[PBEsol+SOC] Pd3Te2 (R32): ħω_p,a = 3.7 eV, ħω_p,c = 3.8 eV
[r2SCAN+rVV10] SnBa4P4 (P42/nmc), at 600 K: median mean free path of heat-carrying phonons = 28 nm, thermal-conductivity-weighted median phonon group velocity = 2.0 km s⁻¹, thermal-conductivity-weighted median phonon lifetime = 12 ps
[r2SCAN meta-GGA] YBO2Se (Cmc21): specific heat capacity at constant volume cV (T = 298 K) = 0.415 J g⁻¹ K⁻¹
[r2SCAN+rVV10 and r2SCAN] Bi2BaO4 (C2/m): position of the strongest infrared absorption band = 187 cm^-1, IIR of the strongest band = 2796 km/mol, IR intensity summed over all modes = 5676 km/mol, highest infrared-active longitudinal optical mode frequency = 673 cm^-1
[r2SCAN meta-GGA] InZnF6 (R-3): mean on-site interatomic force constant (IFC) for Zn = 281 N/m, mean on-site interatomic force constant (IFC) for In = 271 N/m, mean on-site interatomic force constant (IFC) for F = 104 N/m
[r2SCAN meta-GGA] Bi2CuO4 (P4/ncc), at 600 K: median mean free path of heat-carrying phonons = 25 nm, thermal-conductivity-weighted median phonon group velocity = 1.8 km s⁻¹, thermal-conductivity-weighted median phonon lifetime = 13 ps
[r2SCAN meta-GGA] Cu3Ti (Pmmn): superconducting Tc for a Coulomb pseudopotential of 0.10 = 0.24 K, superconducting Tc for a Coulomb pseudopotential of 0.16 = 0.00 K
[r2SCAN+U] MoCrSiO6 (P42nm), at 300 K: median mean free path of heat-carrying phonons = 120 nm, thermal-conductivity-weighted median phonon group velocity = 4.7 km s⁻¹, thermal-conductivity-weighted median phonon lifetime = 24 ps
[HSE06+SOC] scandium aluminate (ScAlO3) (P21/m), p-type carriers: S at carrier concentration 1e+18 cm⁻³ and T = 600 K = 828 μV K⁻¹, S at carrier concentration 1e+19 cm⁻³ and T = 600 K = 630 μV K⁻¹, S at carrier concentration 1e+20 cm⁻³ and T = 600 K = 432 μV K⁻¹, S at carrier concentration 1e+21 cm⁻³ and T = 600 K = 236 μV K⁻¹
[r2SCAN+SOC] CrY2O6 (C2/c), electron transport (remark: The electrons are so heavy that they may hop rather than move in bands, which the calculation assumes): S at carrier concentration 1e+18 cm⁻³ and T = 600 K = -810 μV K⁻¹, S at carrier concentration 1e+19 cm⁻³ and T = 600 K = -612 μV K⁻¹, S at carrier concentration 1e+20 cm⁻³ and T = 600 K = -414 μV K⁻¹, S at carrier concentration 1e+21 cm⁻³ and T = 600 K = -222 μV K⁻¹
[r2SCAN meta-GGA] KMn(SeO4)2 (P-1): average K vibrational frequency ωav = 107 cm^-1, average Mn vibrational frequency ωav = 270 cm^-1, average Se vibrational frequency ωav = 332 cm^-1, average O vibrational frequency ωav = 441 cm^-1
[r2SCAN meta-GGA] MgInTiS4 (Imma) (remark: has imaginary modes; may be too low, without LO-TO splitting): ω_max = 387 cm^-1
[r2SCAN meta-GGA] triclinic ruthenium tetraphosphide, at 300 K: κ_lat (a axis) = 28 W/(m K), κ_lat (b axis) = 28 W/(m K), lattice thermal conductivity κl in the c direction = 27 W/(m K)
[r2SCAN+U and PBEsol+U] V3UO10 (P-1): highest infrared-active longitudinal optical mode frequency = 1006 cm^-1
[r2SCAN+rVV10] ordered MgTe0.8Se0.2 (P3m1), at 300 K: median mean free path of heat-carrying phonons = 74 nm, thermal-conductivity-weighted median phonon group velocity = 1.7 km s⁻¹, thermal-conductivity-weighted median phonon lifetime = 41 ps
[r2SCAN+rVV10] PrTlTe2 (R-3m) (remark: 4f levels left out): calculated electronic band gap = 0.7 eV
[PBEsol+SOC] MoWV (I4mm): phonon energy at which the cumulative resistivity at 77 K reaches 50% of its total = 20 meV
[r2SCAN meta-GGA] ordered Mg0.9375Zn0.0625O (P4/mmm), at 600 K: κ_lat (a axis) = 12 W/(m K), κ_lat (b axis) = 12 W/(m K), lattice thermal conductivity κl in the c direction = 14 W/(m K)
[r2SCAN+SOC] Zr3Pd4Bi2Sb2 (I-42m), holes (remark: The undoped crystal's own electrons and holes change the coefficient by 10 μV/K or more up to 10¹⁸ per cm³ at 600 K and up to 10¹⁹ at 900 K, and the second set's often at heavier doping and lower temperature too. Those values, of which some even have their sign reversed, hang on the gap, and on giving electrons and holes the same relaxation time. HSE06 gives these bands a gap of 0.58 eV): S at carrier concentration 1e+18 cm⁻³ and T = 300 K = 534 μV K⁻¹, S at carrier concentration 1e+19 cm⁻³ and T = 300 K = 336 μV K⁻¹, S at carrier concentration 1e+20 cm⁻³ and T = 300 K = 142 μV K⁻¹, S at carrier concentration 1e+21 cm⁻³ and T = 300 K = 48 μV K⁻¹
[HSE06+SOC] Li2GeF6 (P42/mnm), electrons: S at carrier concentration 1e+18 cm⁻³ and T = 900 K = -609 μV K⁻¹, S at carrier concentration 1e+19 cm⁻³ and T = 900 K = -412 μV K⁻¹, S at carrier concentration 1e+20 cm⁻³ and T = 900 K = -221 μV K⁻¹, S at carrier concentration 1e+21 cm⁻³ and T = 900 K = -69 μV K⁻¹
[r2SCAN+U] BaFe2P4O14 (C2/c), at 600 K: lattice thermal conductivity along the a axis within a single 100 nm grain = 1.3 W/(m K), lattice thermal conductivity along the b axis within a single 100 nm grain = 0.92 W/(m K), lattice thermal conductivity along the c axis within a single 100 nm grain = 1.2 W/(m K)
[PBEsol+SOC] Rh3Ce (Pm-3m): superconducting Tc for a Coulomb pseudopotential of 0.10 = 0.00 K, superconducting Tc for a Coulomb pseudopotential of 0.16 = 0.00 K
[r2SCAN meta-GGA] CaGeIrO6 (P-31c): ω_max = 731 cm^-1, average phonon frequency = 389 cm^-1, Debye temperature from the mean phonon frequency = 745 K, largest phonon band gap = 59 cm^-1, zero-point vibrational energy (ZPVE) = 72.3 meV/atom, specific heat capacity at constant volume cV (T = 298 K) = 0.411 J g⁻¹ K⁻¹
[HSE06+SOC] Ca5ZnO6 (C2/m), electrons: (S²σ/τ)_max at T = 900 K subject to abs(S) ≥ 100 μV/K = 13 ×10¹⁰ W/(m K² s)